Calculated properties

clean Si(001)-2×1 terminated by a monolayer of Ge, neutral P atom on Si's site, 2.36 nm² surface cell / r2SCAN+rVV10 (remark: this method missed its lab check; may include the trapping of the dopant's carrier) / second-layer (first subsurface layer) segregation energy, referenced to the ninth layer, negative if favourable -0.53 eV / E_seg, 9th → 3rd layer, between dimer rows (negative if favorable) -0.08 eV / ΔE(9→3) under a dimer row, negative when favorable -0.45 eV / E_seg, 9th → 4th layer, between dimer rows (negative if favorable) -0.11 eV / E_seg(9→4), site below a dimer row, negative = favourable -0.44 eV / ΔE(9→6), negative when favorable -0.13 eV
clean Si(001)-2×1 terminated by a monolayer of Ge, neutral In atom on Si's site, 2.36 nm² surface cell / HSE06-D3(BJ)//r2SCAN+rVV10 (remark: r2SCAN+rVV10 missed its lab check; may include the trapping of the dopant's carrier) / second-layer (first subsurface layer) segregation energy, referenced to the ninth layer, negative if favourable -0.91 eV / ΔE(9→3) under a dimer row, negative when favorable -0.79 eV
clean Si(001)-2×1 terminated by a monolayer of Sb, neutral Ge atom on Si's site, 2.36 nm² surface cell / RPBE//r2SCAN+rVV10 (remark: r2SCAN+rVV10 missed its lab check) / second-layer (first subsurface layer) segregation energy, referenced to the ninth layer, negative if favourable -0.06 eV / E_seg, 9th → 3rd layer, between dimer rows (negative if favorable) -0.04 eV / E_seg, 9th → 4th layer, between dimer rows (negative if favorable) -0.04 eV / E_seg(9→4), site below a dimer row, negative = favourable 0.03 eV / ΔE(9→6), negative when favorable 0.00 eV
biaxially strained (−3.0%) clean Ge(001)-(2×1), neutral C atom on Ge's site, 1.20 nm² surface cell / HSE06-D3(BJ)//r2SCAN+rVV10 (remark: r2SCAN+rVV10 missed its lab check; includes a rearrangement of the surface) / second-layer (first subsurface layer) segregation energy, referenced to the ninth layer, negative if favourable -0.24 eV